Within PET-OMAD-S (machine-learned potential), ordered In0.75Ga0.25As in P-4m2 (remark: without LO-TO splitting) is found to have a highest-frequency Γ mode without LO–TO splitting of 237 cm⁻¹.
Within optB88-vdW, TaPt3 in P4/mmm (remark: without LO-TO splitting) is found to have a highest-frequency Γ mode without LO–TO splitting of 186 cm⁻¹.
Mg2HgZnTe4 in P-4m2 was studied in BEEF-vdW (remark: without LO-TO splitting), where its highest-frequency Γ mode without LO–TO splitting equals 272 cm⁻¹.
Within BEEF-vdW, AuIn2AsTe2 in I-4m2 (remark: without LO-TO splitting) is found to have a highest-frequency Γ mode without LO–TO splitting of 187 cm⁻¹.
Within r2SCAN meta-GGA, Mg4SSe3 in R3m (remark: without LO-TO splitting) is found to have a highest-frequency Γ mode without LO–TO splitting of 372 cm⁻¹.
MgLaY in I4mm (+1.12% shear, axes [110] and [001]) was studied in r2SCAN meta-GGA (remark: without LO-TO splitting), where its highest-frequency Γ mode without LO–TO splitting equals 221 cm⁻¹.
Within PET-OMat-S (machine-learned potential), InGe2NbO8 in I-4m2 (remark: without LO-TO splitting) is found to have a highest-frequency Γ mode without LO–TO splitting of 850 cm⁻¹.
Within DFT (PBEsol), HfTe in I4_1md (remark: without LO-TO splitting) is found to have a highest-frequency Γ mode without LO–TO splitting of 187 cm⁻¹.
Cu4LiI5 in R-3m was studied in r2SCAN meta-GGA (remark: without LO-TO splitting), where its highest-frequency Γ mode without LO–TO splitting equals 275 cm⁻¹.
Hf2SiP3 in P-4m2 was studied in DFT (PBEsol) (remark: without LO-TO splitting), where its highest-frequency Γ mode without LO–TO splitting equals 330 cm⁻¹.
Within DFT (PBEsol), LaNiGe2Sn in I4mm (remark: without LO-TO splitting) is found to have a highest-frequency Γ mode without LO–TO splitting of 245 cm⁻¹.
Ga3BP4 in P-4m2 was studied in optB88-vdW (remark: without LO-TO splitting), where its highest-frequency Γ mode without LO–TO splitting equals 622 cm⁻¹.
Within r2SCAN meta-GGA, PbSc2RuO6 in R3 ((0001)-plane biaxial strain: -1%) (remark: without LO-TO splitting) is found to have a highest-frequency Γ mode without LO–TO splitting of 636 cm⁻¹.
LaCrSi2 in Cmcm was studied in HSE06 hybrid DFT (remark: not the ground state; without LO-TO splitting), where its highest-frequency Γ mode without LO–TO splitting equals 389 cm⁻¹.
CaWO4 in I4_1/a (+3.38% shear, axes [110] and [001]) was studied in r2SCAN meta-GGA (remark: without LO-TO splitting), where its highest-frequency Γ mode without LO–TO splitting equals 925 cm⁻¹. As measured, unstrained CaWO4 (scheelite, I41/a) has a highest zone-centre phonon of 912 cm⁻¹ (single crystal, Raman, Ag mode).
In4Al3NP6 in R3m (on the lattice of Ga4Al3NP6) was studied in SevenNet-0 (machine-learned potential) (remark: without LO-TO splitting), where its highest-frequency Γ mode without LO–TO splitting equals 492 cm⁻¹.